First-principles data

MnFe2Ni3 in C2/m / DFT (PBEsol) / enthalpy of formation: -0.01 eV per atom
Hf3MoSi4 in No. 6 / PET-OMat-S (machine-learned potential) / enthalpy of formation: -0.65 eV per atom
Ni7Ge2Si2 in No. 156 / AM05 (remark: doubtful: it includes the strain energy of another functional's geometry) / enthalpy of formation: -0.38 eV per atom
Sc2O2Te in No. 139 / DFT (PBE) / enthalpy of formation: -2.73 eV per atom